Simulation summary

Crystal & Symmetry & System & Functional & Result \\
\hline
rhombohedral VTaC$_{2}$ & R$\bar{3}$m & - & isotropic Eliashberg theory in PBEsol & T$_{c}$ (isotropic Migdal–Eliashberg) 7.8 K \\
orthorhombic Pd$_{3}$Ca$_{2}$ & Immm & (011) face & r2SCAN+rVV10 & surface energy γ 1.17 J/m2 \\
hexagonal Fe$_{3}$MnMg$_{2}$ & P6$_{3}$/mmc & (11$\bar{2}$0) face & r²SCAN & surface energy γ 1.59 J/m2 \\
orthorhombic Y$_{3}$O$_{4}$Br & Cmcm & - & r²SCAN & formation energy from the elements -3.63 eV/atom \\
orthorhombic PdS$_{2}$ & - & start: HSE06 & G₀W₀@HSE06 & smallest direct quasiparticle gap from G0W0 on top of HSE06 1.94 eV; E$_{g}$^dir − E$_{g}$ (HSE06+G0W0) 0.81 eV \\
monoclinic Ba$_{6}$O$_{5}$ & C2/m & - & r²SCAN & formation energy from the elements -2.45 eV/atom \\
monoclinic Zr$_{2}$Sc$_{3}$N$_{4}$ & C2/m & (103) face & r²SCAN & work function 2.59 eV \\
orthorhombic Sn$_{3}$Os$_{2}$ & Pbcn & - & r²SCAN & r2SCAN-BTE phonon thermal conductivity at 300 K, maximised over all directions 2.26 W m-1 K-1 \\
tetragonal ULiNa$_{2}$O$_{4}$ & I4/mmm & - & r²SCAN & density 5.69 g/cm³; energy relative to competing phases 23 meV per atom; E$_{coh}$ per atom 5.25 eV/atom \\
orthorhombic Pt$_{3}$ZnO$_{6}$ & Cmmm & - & r²SCAN & shear modulus G 68 GPa; Young's modulus (Y) 186 GPa \\
monoclinic AgGeSiP$_{3}$ & Cm & - & r2SCANh & formation energy from the elements -0.09 eV/atom \\
monoclinic Cu$_{5}$Ni$_{2}$La$_{5}$ & C2/m & - & r²SCAN & average volume per atom 22.4 Å^3/atom \\